* gas-phase dissociative electron attachment e⁻ + CoMe(CO)2 → Co(CO)2 + CH3⁻: CCSD(T)//ωB97X-D3(BJ) (remark: not checked against measurements) thermochemical reaction threshold ΔE(0 K) 1.69 eV
* gas-phase dissociative electron attachment e⁻ + SiEt2Cl2 → SiEtCl2 + C2H5⁻: ωB97M-V//ωB97X-D3(BJ) (remark: not checked against measurements) thermochemical reaction threshold ΔE(0 K) 4.12 eV
* the gas-phase ion-pair formation e⁻ + MoCl(PMe3)2 → MoCl(PMe3)⁻ + PMe3⁺ + e⁻: ωB97M-V//ωB97X-D3(BJ) (remark: not checked against measurements) thermochemical reaction threshold ΔE(0 K) 8.24 eV
* the gas-phase dissociative electron attachment e⁻ + HfMeF2 → HfF2⁻ + CH3: CCSD(T)//ωB97X-D3(BJ) (remark: not checked against measurements) thermochemical reaction threshold ΔE(0 K) 2.04 eV
* dissociative ionization of gas-phase AlH(SH) by electron impact to give Al(SH)⁺ + H + 2e⁻: r²SCAN-D4//ωB97X-D3(BJ) (remark: not checked against measurements) thermochemical reaction threshold ΔE(0 K) 10.35 eV
* dissociative ionization of gas-phase IrClBr3 by electron impact to give IrClBr2⁺ + Br + 2e⁻: ωB97M-V//ωB97X-D3(BJ) (remark: not checked against measurements; a ground state's spin is unsure) thermochemical reaction threshold ΔE(0 K) 11.05 eV
* formation of the SiCl3SiCl2SiCl2⁺/Cl⁻ ion pair (cation rearranged) in electron collisions with free Si3Cl8 molecules, parent molecule: octachlorotrisilane: r²SCAN-D4//ωB97X-D3(BJ) (remark: not checked against measurements) thermochemical reaction threshold ΔE(0 K) 7.90 eV
* gas-phase dissociative ionization e⁻ + AlMe2(GeH3) → AlMe(GeH3) + CH3⁺ + 2 e⁻: ωB97M-V//ωB97X-D3(BJ) (remark: not checked against measurements) thermochemical reaction threshold ΔE(0 K) 13.28 eV
* the gas-phase dissociative ionization e⁻ + AlHEt2 → AlEt2⁺ + H + 2 e⁻: r²SCAN-D4//ωB97X-D3(BJ) (remark: not checked against measurements) thermochemical reaction threshold ΔE(0 K) 9.58 eV
* the gas-phase dissociative ionization e⁻ + Zr(SH) → Zr⁺ + SH + 2 e⁻: CCSD(T)//ωB97X-D3(BJ) (remark: not checked against measurements; a ground state's spin is unsure; an atom's spin-orbit lowering may be too small; the neutral has a lower form) thermochemical reaction threshold ΔE(0 K) 9.94 eV
* gas-phase ion-pair dissociation e⁻ + GeCl3Br → GeCl3⁺ + Br⁻ + e⁻: PBE0-D3(BJ)//ωB97X-D3(BJ) (remark: not checked against measurements) thermochemical reaction threshold ΔE(0 K) 8.42 eV
* dissociative ionization of gaseous SiHFCl into SiHCl + F⁺ + 2 e⁻ by electron impact: r²SCAN-D4//ωB97X-D3(BJ) (remark: not checked against measurements) thermochemical reaction threshold ΔE(0 K) 22.92 eV
* the gas-phase dissociative electron attachment e⁻ + TaO(OH)3 → TaO(OH)2⁻ + OH: PBE0-D3(BJ)//ωB97X-D3(BJ) (remark: not checked against measurements) thermochemical reaction threshold ΔE(0 K) 4.34 eV
* gas-phase negative ion formation via e⁻ + CHClI → CHCl⁻ + I: r²SCAN-D4//ωB97X-D3(BJ) (remark: not checked against measurements) thermochemical reaction threshold ΔE(0 K) 1.22 eV
* dissociative ionization of gas-phase SiH3SiH by electron impact to give Si(SiH3)⁺ + H + 2e⁻: B2GP-PLYP-D3(BJ)//ωB97X-D3(BJ) (remark: not checked against measurements) thermochemical reaction threshold ΔE(0 K) 10.70 eV
* gas-phase EI fragmentation pathway SiH2(PH3) + e⁻ → [SiH2]⁺ + PH3 + 2e⁻: B2GP-PLYP-D3(BJ)//ωB97X-D3(BJ) (remark: not checked against measurements) thermochemical reaction threshold ΔE(0 K) 9.93 eV